First-principles data

Crystal & Symmetry & Case & Functional & Remark & Result \\
\hline
3 W atoms clustered on an α-cristobalite SiO$_2$(101) surface having 4.9 single surface hydroxyls (one OH per Si) per nm² & - & most stable 3D or vertical isomer & r²SCAN+rVV10 & - & minimum intra-cluster W-W bond length 2.22 angstrom; d$_{min}$ to surface O 2.24 angstrom; q$_B$(cluster) 0.17 e; cluster net spin magnetic moment from Hirshfeld analysis 0.0 Bohr magnetons; adhesion energy relative to the free cluster frozen in its supported geometry (positive = bound) 1.78 eV \\
NiAl & Pm$\bar{3}$m, cubic & B interstitial defect ($\mathrm{B_{i}}$), minimum-energy position, 2 Ni and 4 Al around B, α-B (rhombohedral) as the reservoir & r²SCAN+rVV10 on rescaled r²SCAN geometries & not checked against measurements & heat of solution without zero-point correction 2.97 eV \\
C & Fd$\bar{3}$m, cubic & Ru at a substitutional site (RuC), uncharged defects, concentration 1×10^20 cm^-3 & PBEsol (partly with r²SCAN force constants) + T-matrix and Boltzmann transport & the same calculation in r2SCAN missed its lab check; from a small supercell, whose images affect the defect strongly & κ$_{lat}$(200 K) 736 W/m·K; κ$_{lat}$(400 K) 495 W/m·K; κ$_{lat}$(600 K) 433 W/m·K \\
aqueous complex formation ([Co(H$_2$O)$_6$]^2+ + C$_2$H$_3$O$_3$^- = [Co(C$_2$H$_3$O$_3$)(H$_2$O)$_4$]^+ + 2 H$_2$O) & - & ligand, in any protonation state: glycolate & ωB97M-V/SMD//B3LYP-D4 with no outer waters & this method missed its lab check; the method's mean absolute error on like measurements is 8.1 log units & base-10 logarithm of the binding constant K at 25 °C 6.1; standard Gibbs free energy change for the reaction at 25 °C -34.9 kJ mol⁻¹ \\
unimolecular decomposition of C$_2$HCl$_3$(g) to CCl$_2$CCl(g) and H(g) & - & parent molecule: trichloroethylene & PBE0-D3(BJ)//ωB97X-D3(BJ) & not checked against measurements & energy required to break the bond at T = 0 K 4.54 eV \\
amorphous phase of InGaZnO$_4$ (3 K/ps quench) & - & In atom (with a share of the trapped electrons; neighbours O at 2.17, 2.20 and 2.31 Å; nearest metal In at 3.01 Å; 1.66 Å from the defect) at an O vacancy (charge 0; the missing O was bonded to 3 In; nearest metals In at 1.7 Å, In at 2.1 Å, In at 2.4 Å, Ga at 2.9 Å and Ga at 3.5 Å) & LAK on r²SCAN geometries & such values missed their lab check, which had only other elements; a learned potential made the glass & C_Q(¹¹⁵In) -421 MHz; asymmetry parameter of the nuclear quadrupole interaction 0.36 \\
organosilicate glass (SiCOH) with CH3/Si = 2/3 (Si$_{27}$C$_{18}$O$_{45}$H$_{54}$ model) & - & one CH4 molecule, lowest-energy solute site in one amorphous cell, centred 1.04 Å from the nearest atom of the solute-free host, minimum solute–host separation r(H–H) = 2.46 Å & r²SCAN on r²SCAN+rVV10 geometries & not checked against measurements; the glass is a bond-switching model & solution energy (relative to the free gas, negative if bound) -0.02 eV \\
Ge-doped, O-deficient polar orthorhombic Pca2_1 Hf$_{0.5}$Zr$_{0.5}$O$_2$ with Ge on 3.12% of cation sites and uncompensated vacancies on 3.12% of O sites & - & 0 GPa, one Zr$_{16}$Hf$_{15}$GeO$_{62}$ quasirandom supercell, spatially uniform +P to −P switching, tetragonal pathway & DFT-PBEsol & the same calculation in r2SCAN+rVV10 missed its lab check; real films switch at far lower fields & intrinsic coercive field for forward switching, from the steepest slope of the energy path 12.5 MV/cm; intrinsic coercive field for backward switching, from the steepest slope of the energy path 7.0 MV/cm \\
a shorted capacitor of tetragonal (P4mm) KNbO3 (001) between TiC(001) electrodes & - & 17 cation planes thick, ending in KO, rock-salt TiC strained to fit the film, abrupt single-domain model, planes counted from the interface that the polarization points away from & r²SCAN+rVV10 & not checked against measurements; the electrode is strained by up to 8.1% & LDOS at E$_F$ (cation plane 1) 0.0013 per eV per cation; LDOS at E$_F$ (cation plane 2) 0.0014 per eV per cation; LDOS at E$_F$ (cation plane 3) 3.8e-05 per eV per cation; LDOS at E$_F$ (cation plane 4) 0.0024 per eV per cation; LDOS at E$_F$ (cation plane 5) 8.5e-05 per eV per cation; LDOS at E$_F$ (cation plane 6) 0.010 per eV per cation \\
a regular Si-Si bond near the interface of SiO2 on Si0.5Ge0.5(001) strained to Si & - & 1.6 Å into the Si0.5Ge0.5 from interface 1, total charge 0, reaction: among the atoms of Si-Si + H2O, a step that breaks Si-Si and O-H and forms Si-O, Si-H and Si-O & RPBE & one path at one site in one model; a more direct path may be much lower; not checked against measurements & forward energy barrier 2.32 eV; backward barrier 1.88 eV \\
a free-standing (-111) film of 5 cation layers cut from monoclinic (P21/c) HfO2 & - & with 1 × (O replaced by 2 Cl) on each face per 44 Å² cell & one-shot HSE06 on r²SCAN+rVV10 orbitals and geometries & not checked against measurements & surface formation energy (mean of both faces, relative to the crystal and free HCl and H2O at 0 K) 0.46 J/m²; formation energy relative to bulk monoclinic P21/c and gas-phase HCl and H$_2$O at 0 K 124.9 meV per cation; reaction energy relative to the bare film per O replaced by 2 Cl, consuming HCl and releasing H$_2$O (negative if favorable) -1.823 eV; ΔIP vs. bare film (bulk VBM reference, mean of both surfaces) 0.77 eV \\
N,N'-dimethylacetamidinate on NiSi(111) with mixed Ni–Si termination & - & 1.54 nm² cell, Me-amd: N,N'-dimethylacetamidinate & r²SCAN+rVV10//rev-vdW-DF2 & not checked against measurements & mean energy of formation per adspecies at a surface density of 0.6 nm⁻², relative to CH$_4$(g), NH$_3$(g) and H$_2$(g) 2.66 eV; mean energy of formation per adspecies at a surface density of 1.3 nm⁻², relative to CH$_4$(g), NH$_3$(g) and H$_2$(g) 2.75 eV; mean energy of formation per adspecies at a surface density of 1.9 nm⁻², relative to CH$_4$(g), NH$_3$(g) and H$_2$(g) 2.78 eV; mean energy of formation per adspecies at a surface density of 2.6 nm⁻², relative to CH$_4$(g), NH$_3$(g) and H$_2$(g) 2.83 eV; mean energy of formation per adspecies at a surface density of 3.2 nm⁻², relative to CH$_4$(g), NH$_3$(g) and H$_2$(g) 3.28 eV; mean energy of formation per adspecies at a surface density of 3.9 nm⁻², relative to CH$_4$(g), NH$_3$(g) and H$_2$(g) 3.58 eV \\
surface-bound CH$_3$ on the mixed Ru/Si-terminated (110) plane of RuSi with the CsCl crystal structure & - & cell cross-section 0.97 nm^2 & RPBE//rev-vdW-DF2 & not checked against measurements; the surface itself rearranges; a forced packing, past saturation & adsorption energy per adsorbate averaged over the adlayer, 11.3 per square nanometre, negative if bound -0.66 eV; adsorption energy per adsorbate averaged over the adlayer, 12.3 per square nanometre, negative if bound -0.46 eV \\
the gas-phase reaction Ga(tfac) → Ga + tfac & - & tfac: trifluoroacetylacetonato & a collision-limit estimate on ωB97M(2)//PBE0-D3(BJ) & not checked against measurements & upper limit of log10 k∞ (k∞ in s⁻¹) at 200 °C -30.5; upper limit of log10 k∞ (k∞ in s⁻¹) at 300 °C -22.2; upper limit of log10 k∞ (k∞ in s⁻¹) at 400 °C -16.4 \\
transfer of one H atom from adsorbed cyclo[C(CHCH$_2$)CHCHCHCH] to the surface, giving cyclo[C(CHCH)CHCHCHCH]*, on the aluminum-terminated (100) facet of RuAl & - & - & optB88-vdW//rev-vdW-DF2 & the same calculation in rev-vdW-DF2 missed its lab check & intrinsic activation energy of the surface step, from the adsorbed reactant 1.42 eV \\
gas-phase reaction Hf(CH3)2Cp2 + cyclo[OSiH2OSiH2] → Hf(OSiH2OSiH2CH3)(CH3)Cp2 & - & second reactant: a molecular model of a siloxane ring of two Si; surface modeled: silica & ωB97X-D3(BJ) & - & reaction entropy change ΔS at 298 K and a pressure of 1 bar -157.5 J/(mol K); ΔZPVE from reactants to products 7.7 kJ mol⁻¹ \\
diamond-cubic Ge & - & Ti at a substitutional site (TiGe), chemical potentials referenced to the elemental phases & r²SCAN with HSE06 band edges & an unsure finite-size correction; not checked against measurements & defect formation enthalpy with the Fermi energy at midgap 1.40 eV; lowest-formation-energy charge state at midgap 0.00 e \\
gaseous Nb(NtBu)F2⁻ & - & singlet, anion of: (tert-butylimido)difluoroniobium & ωB97X-D3(BJ) & - & niobium–nitrogen distance 1.767 angstrom; niobium–fluorine distance (centre to ligand) 1.932 angstrom; F–Nb–F interatomic angle 127 degrees; F-Nb-N bond angle 117 degrees \\
bare Ru(0001) & - & N atom (in C2H6N; bonded to 2 C, and to 2 Ru of the surface; one of 2 alike) of the adsorbed product of the step Ti(NMe2)3* → Ti(NMe2)2* + NMe2* (earlier: Ti(NMe2)4 dissociates at its bond to NMe2), coverage 0.99 per nm² & PBEsol ΔSCF on r²SCAN+rVV10 geometries & its lab check passed, but had no case like this; the product may have lower forms & nitrogen 1s electron binding energy below the Fermi level after calibration against a single experimental peak 398.72 eV \\
CH$_3$O(ads) → CH$_3$(ads) + O(ads) on Si-terminated C54-phase TiSi$_2$(111) & - & - & rev-vdW-DF2 & this method missed its lab check & intrinsic activation energy of the surface step, from the adsorbed reactant 1.41 eV \\
interstitial O$_2$ molecule in a-GaZnO with Ga:Zn = 1:1 & - & void-adjacent site where it sits as triplet O$_2$ in charge state 0, neither O bonded to a metal & DD-PBE0 & a learned potential made the glass; not checked against measurements, and a related check on crystals missed; one site in one model & E$_c$ − ε(2−/0) 1.51 eV; E$_c$ − ε(1−/0) 1.55 eV; E$_c$ − ε(2−/1−) 1.47 eV \\
Al$_{0.67}$Sc$_{0.33}$N:Ga (16.7 cat%), layered hexagonal structure with the layers fixed flat & - & wz (0001) in-plane lattice, ε$_∥$ = 0%, 1 SQS, Al$_{24}$Sc$_{16}$Ga$_8$N$_{48}$ & DFT-PBEsol & the same calculation in HSE06 missed its lab check & calculated bandgap (counting any defect levels) 1.52 eV \\
the gas-phase dissociative ionization e⁻ + Ru(allyl)Br → RuBr⁺ + allyl + 2 e⁻ & - & - & B2GP-PLYP-D3(BJ)//ωB97X-D3(BJ) & not checked against measurements & thermochemical threshold E$_{th}$(0 K) 11.31 eV \\
In3 cluster adsorbed on clean GaN(10$\bar{1}$0) & - & most stable horizontal arrangement & r²SCAN+rVV10 & - & minimum intra-cluster In-In bond length 2.89 angstrom; d$_{min}$ to surface N 2.27 angstrom; q$_B$(cluster) 1.16 e; cluster net spin magnetic moment from Hirshfeld analysis 0.5 Bohr magnetons; adhesion energy relative to the free cluster frozen in its supported geometry (positive = bound) 5.35 eV \\
OH-terminated amorphous Al$_2$O$_3$ (7.2 OH nm⁻²) & - & reaction SiCl4 → SiCl3* + Cl*, simulation cell cross-section 1.11 nm² & optB88-vdW//r²SCAN+rVV10 & not checked against measurements; a product has no bond to the surface, and might desorb; one patch of a glass that a learned potential made; other bonds change too; the slab has a lower form & reaction energy with the products still adsorbed and the surface annealed, referenced to the separated reactants -1.09 eV \\
SrCd2Ga2 & I4/mmm & r2SCAN structure & LAK & - & ballistic conductance per unit area across the (001) plane 0.583 ×10¹⁵ S/m²; ballistic conductance per unit area across the (100) plane 0.450 ×10¹⁵ S/m²; ballistic conductance per unit area across the (110) plane 0.455 ×10¹⁵ S/m²; ballistic conductance per unit area across the (101) plane 0.480 ×10¹⁵ S/m²; ballistic conductance per unit area across the (111) plane 0.467 ×10¹⁵ S/m² \\
dissociative electron ionisation of isolated ScH$_2$(NH$_2$) (products: ScH$_2$, NH$_2$⁺, 2 e⁻) & - & - & B2GP-PLYP-D3(BJ)//ωB97X-D3(BJ) & not checked against measurements & thermochemical threshold E$_{th}$(0 K) 15.50 eV \\
bimolecular gas-phase exchange GeCl$_4$ + AlH$_3$ → GeHCl$_3$ + AlH$_2$Cl & - & - & ωB97M-V//ωB97X-D3(BJ) & not checked against measurements; part of the path wasn't followed, so the barrier may be higher & enthalpy of the singlet transition state relative to the separated reactants at 298 K -9.6 kJ mol⁻¹ \\
indium zinc oxide (amorphous, 1 In per 3 Zn) & - & Zn atom (bonded to 3 O at 1.87 to 1.91 Å), defect-free quenched configuration #3 & HSE06 on r²SCAN geometries & such values missed their lab check; a learned potential made the glass & ⁶⁷Zn quadrupolar coupling constant C_Q 51.6 MHz \\
the gas-phase dissociative ionization e⁻ + RuOF4 → RuF4⁺ + O + 2 e⁻ & - & - & ωB97M-V//ωB97X-D3(BJ) & not checked against measurements; unsure, as CCSD(T) disagrees; a ground state's spin is unsure & thermochemical threshold E$_{th}$(0 K) 14.79 eV \\
tellurium–lanthanum neutral-atom pair in isolation & - & lowest state found, E(AB) − E(A) − E(B) & scalar-relativistic Hartree-Fock & not checked against measurements & interaction energy ΔE$_{int}$ at 0.8 Å 804.1 eV; interaction energy ΔE$_{int}$ at 0.9 Å 518.0 eV; interaction energy ΔE$_{int}$ at 1 Å 340.7 eV; interaction energy ΔE$_{int}$ at 1.1 Å 231.6 eV; interaction energy ΔE$_{int}$ at 1.2 Å 161.9 eV; interaction energy ΔE$_{int}$ at 1.3 Å 114.7 eV \\
zincite (ZnO) & - & As replacing O (AsO), q = -1, defect density 1×10²⁰ cm⁻³, without phonon-carrier scattering, orientational average & r²SCAN + T-matrix and Boltzmann transport & this method missed its lab check on dopants that give free carriers; the defect's scattering is probably a little low & lattice thermal conductivity at 300 K with defect scattering from force-constant changes only 32.0 W/m·K \\